[r²SCAN] Fe1 Rh2 Ti1 (P4/mmm): imaginary part of the interband dielectric function at 0.5 eV = 28, imaginary part of the interband dielectric function at 0.75 eV = 40, imaginary part of the interband dielectric function at 1 eV = 41, imaginary part of the interband dielectric function at 1.25 eV = 34, imaginary part of the interband dielectric function at 1.5 eV = 34, imaginary part of the interband dielectric function at 2 eV = 34
[r²SCAN] RbF·H2O (Pnma): number of electrons in occupied 4p states per Rb atom = 6.0, occupied Rb 4p band center relative to the valence band maximum = -7.52 eV, number of electrons in occupied 2p states per O atom = 5.1, occupied O 2p band center relative to the valence band maximum = -2.06 eV, number of electrons in occupied 1s states per H atom = 0.4, occupied H 1s band center relative to the valence band maximum = -5.39 eV